Simulation summary

Task: estimate the r2SCAN result for monoclinic K2LiVO4 (C2/m).
Answer: ρ 2.77 g cm⁻³, formation energy ΔE_cp relative to the most competing phases -28 meV per atom and cohesive energy of the solid 4.86 eV/atom

Q: What does r2SCAN give for Li11BiO8 (Cm) (no spin)?
A: The ρ is 3.83 g cm⁻³ and the cohesive energy of the solid is 3.96 eV/atom.

Q: What does r2SCAN give for tetragonal LuVGe (P4/nmm)?
A: The ρ is 9.05 g cm⁻³, the formation energy ΔE_cp relative to the most competing phases is 24 meV per atom, the cohesive energy of the solid is 4.94 eV/atom and the DOS at E_F is 0.43 per eV per atom.

Task: estimate the PBE result for cubic ScNi2Ga (Fm-3m).
Answer: ρ 6.96 g cm⁻³, cohesive energy of the solid 4.63 eV/atom and DOS at E_F 0.61 per eV per atom